First-principles data

the study of doping limits (r2SCAN, against HSE06's band edges) predicts that BaAl2Te4 [P4/nbm] has an n-type pinning energy below the CBM of -0.07 eV, a lowest Fermi level attainable by p-type doping, referenced to the VBM of 0.12 eV and a larger of the n-type and p-type doping limits of 0.12 eV.

r2SCAN meta-GGA gives the (101) surface plane of Hf3As [C2/c] a work function of 3.47 eV.

r2SCAN+U predicts that GeO2 [C2/m] has a ΔEf of -1.87 eV/atom. In the lab, GeO2 (phase not stated) shows a formation enthalpy of -551 kJ/mol (298 K).

a photodiode's simulation (drift-diffusion, with HSE06's gap and AMSET on r2SCAN's bands) predicts that Cd4BeTe5 [I-4] (wavelength: 450, thickness: 1000, diameter: 30, bias: 2, gap: HSE06, bands: semilocal) has a photodetector bandwidth of 27.08 GHz, a photodiode quantum efficiency (QE) at 450 nm of 100 %, a bandwidth-efficiency product of 27.08 GHz and a J_sat of 2412.9 A/cm².

r2SCAN+rVV10 gives MnNi7 [Fm-3m] an atomic volume of 10.7 Å³ per atom.

HSE06 hybrid DFT predicts that CdAsP [I2_12_12_1] has a net magnetization of 0.00 μB/atom.

r2SCAN meta-GGA gives calcium ferrite-type MgAl2O4 [Pnma] a D_calc of 3.95 g/cm³, an energy above the lowest-energy combination of other phases of 90 meV/atom and an E_coh of 6.06 eV/atom. Experimentally, MgAl2O4 (Fd-3m) has a cohesive energy of 6.101 eV per atom. Experimentally, MgAl2O4 (spinel, Fd-3m) has a density of 3.55 g/cm³ (specific gravity of mineral).

G0W0@r2SCAN gives KMgAs [P4/nmm] (atoms: as cut) a calculated Eg (G0W0) of 2.53 eV.

r2SCAN meta-GGA gives TaFeSi2 [Immm] a maximum local moment m_max of 1.18 μB, a saturation magnetic polarisation Js of 0.00 T, a magnitude of the spin polarisation P at the Fermi energy of 0.00 % and an energy gain of the FM state over the most stable alternative spin configuration of -33 meV per magnetic atom.

r2SCAN+rVV10 gives MnSb2Se4 [C2/m] an interlayer sliding barrier of 4.01 meV/Å^2.

r2SCAN meta-GGA gives HfZr3C2 [R-3m] a D_calc of 7.66 g/cm³, an energy above the lowest-energy combination of other phases of 7 meV/atom, an E_coh of 7.20 eV/atom and a N(EF) of 0.30 per eV per atom.

r2SCAN meta-GGA gives Cs2BaNb2O7 [Fmm2] (remark: or more) a heaviest principal electron mass of 50 m₀ and a largest principal effective mass of holes of 50 m₀.

r2SCAN+rVV10 predicts that YGa2 [P6/mmm] has a bulk modulus K of 85 GPa.

r2SCAN+rVV10 gives Ti2SiC [P63/mmc] a ΔEf of -0.89 eV/atom.

HSE06 hybrid DFT gives CaWF6 [R-3m] a calculated smallest direct gap of 2.11 eV, a D_calc of 3.73 g/cm³ and an energy above the lowest-energy combination of other phases of 8 meV/atom.

r2SCAN meta-GGA gives the (100) surface of AgAuZn2 [Fm-3m] a surface energy γ of 1.05 J m-2.